{"formula": "freestanding Hf0.5Zr0.5O2 membrane with (110) faces and 12 cation layers, derived from the tetragonal P42/nmc polymorph", "case": "bare slab with cations ordered in alternating Hf and Zr planes, Miller indices for a 3.6 × 3.6 × 5.2 Å cell", "xc": "r²SCAN+rVV10", "remark": "this method missed its lab check; it may have no barrier to the lower form; only metastable", "relative change in interlayer spacing from the bulk value for cation layers 1 and 2 (layer 1 at the face with the higher vacuum level) [%]": 7.0, "relative change in interlayer spacing from the bulk value for cation layers 2 and 3 (layer 1 at the face with the higher vacuum level) [%]": 1.7, "relative change in interlayer spacing from the bulk value for cation layers 3 and 4 (layer 1 at the face with the higher vacuum level) [%]": 1.0, "relative change in interlayer spacing from the bulk value for cation layers 4 and 5 (layer 1 at the face with the higher vacuum level) [%]": 0.6, "relative change in interlayer spacing from the bulk value for cation layers 5 and 6 (layer 1 at the face with the higher vacuum level) [%]": 0.3, "relative change in interlayer spacing from the bulk value for cation layers 6 and 7 (layer 1 at the face with the higher vacuum level) [%]": 0.1}
{"formula": "unsupported (111) nanosheet comprising 5 cationic layers of orthorhombic Pca21-HfO2", "case": "polar direction c, N-for-O substitution on the positive side and F-for-O on the negative side, each at 1 per 45 Å²", "xc": "r²SCAN+rVV10", "remark": "not checked against measurements", "percentage change from bulk in the separation of cation layers 1 and 2 (labelled from the positively polarised face) [%]": -1.3, "percentage change from bulk in the separation of cation layers 2 and 3 (labelled from the positively polarised face) [%]": 0.3, "percentage change from bulk in the separation of cation layers 3 and 4 (labelled from the positively polarised face) [%]": 0.2, "percentage change from bulk in the separation of cation layers 4 and 5 (labelled from the positively polarised face) [%]": -0.4}
{"formula": "a free-standing (10-10) film of 12 cation layers cut from α (corundum, R-3c) Al2O3", "case": "indexed on a 4.8 × 4.8 × 13.0 Å cell, with 6 H2O taken up on each face per 62 Å² cell", "xc": "r²SCAN+rVV10", "remark": "not checked against measurements", "interlayer relaxation between cation layers 1 and 2 relative to the bulk (numbered from the surface, averaged over both faces) [%]": 2.4, "interlayer relaxation between cation layers 2 and 3 relative to the bulk (numbered from the surface, averaged over both faces) [%]": -1.3, "interlayer relaxation between cation layers 3 and 4 relative to the bulk (numbered from the surface, averaged over both faces) [%]": 0.7, "interlayer relaxation between cation layers 4 and 5 relative to the bulk (numbered from the surface, averaged over both faces) [%]": -0.3, "interlayer relaxation between cation layers 5 and 6 relative to the bulk (numbered from the surface, averaged over both faces) [%]": 0.3, "interlayer relaxation between cation layers 6 and 7 relative to the bulk (numbered from the surface, averaged over both faces) [%]": -0.2}
{"formula": "free-standing (100) slab of nonpolar orthorhombic (Pbcn) ZrO2 with 6 cation layers", "case": "clean slab, indexed to a 5.0 × 5.6 × 5.2 Å bulk cell", "xc": "r²SCAN+rVV10", "remark": "this method missed its lab check; the Pbcn crystal isn't quite a minimum; it may have no barrier to the lower form; only metastable", "relative change in interlayer spacing from the bulk value for cation layers 1 and 2 (layer 1 at the face with the higher vacuum level) [%]": 6.9, "relative change in interlayer spacing from the bulk value for cation layers 2 and 3 (layer 1 at the face with the higher vacuum level) [%]": 3.1, "relative change in interlayer spacing from the bulk value for cation layers 3 and 4 (layer 1 at the face with the higher vacuum level) [%]": -6.8, "relative change in interlayer spacing from the bulk value for cation layers 4 and 5 (layer 1 at the face with the higher vacuum level) [%]": 4.2, "relative change in interlayer spacing from the bulk value for cation layers 5 and 6 (layer 1 at the face with the higher vacuum level) [%]": -12.3}
{"formula": "a free-standing (0001) film of 6 cation layers cut from wurtzite (P63mc) GaN", "case": "2×2 cell, with 3 × (OH⁻ added on the positive face and H⁺ added on the negative face) per 35 Å² cell", "xc": "r²SCAN+rVV10", "remark": "not checked against measurements", "percentage change from bulk in the separation of cation layers 1 and 2 (labelled from the positively polarised face) [%]": -0.2, "percentage change from bulk in the separation of cation layers 2 and 3 (labelled from the positively polarised face) [%]": -0.1, "percentage change from bulk in the separation of cation layers 3 and 4 (labelled from the positively polarised face) [%]": -0.1, "percentage change from bulk in the separation of cation layers 4 and 5 (labelled from the positively polarised face) [%]": 0.0, "percentage change from bulk in the separation of cation layers 5 and 6 (labelled from the positively polarised face) [%]": 0.2}
{"formula": "(11-20)-cut slab of B4 (wurtzite, P63mc) ZnO with 3 cationic layers and vacuum on both sides", "case": "before adsorption", "xc": "r²SCAN+rVV10", "remark": "this method missed its lab check", "interlayer relaxation between cation layers 1 and 2 relative to the bulk (numbered from the surface, averaged over both faces) [%]": -11.4}
{"formula": "(001)-oriented freestanding β-Ga2O3 (C2/m) film 6 cation layers thick", "case": "indexed on a 12.2 × 3.0 × 5.8 Å cell, 2×1 cell, with 1 × (O added as a peroxide) on each face per 37 Å² cell", "xc": "r²SCAN+rVV10", "remark": "not checked against measurements", "interlayer relaxation between cation layers 1 and 2 relative to the bulk (numbered from the surface, averaged over both faces) [%]": 1.1, "interlayer relaxation between cation layers 2 and 3 relative to the bulk (numbered from the surface, averaged over both faces) [%]": 0.0, "interlayer relaxation between cation layers 3 and 4 relative to the bulk (numbered from the surface, averaged over both faces) [%]": -0.3}
{"formula": "unsupported 4-cation-layer slab model of the rutile (P42/mnm) TiO2 (110) surface", "case": "in-plane lattice constants optimized, areas taken before relaxation, unpassivated", "xc": "r²SCAN+rVV10", "remark": "this method missed its lab check", "interlayer relaxation between cation layers 1 and 2 relative to the bulk (numbered from the surface, averaged over both faces) [%]": 0.6, "interlayer relaxation between cation layers 2 and 3 relative to the bulk (numbered from the surface, averaged over both faces) [%]": 4.1}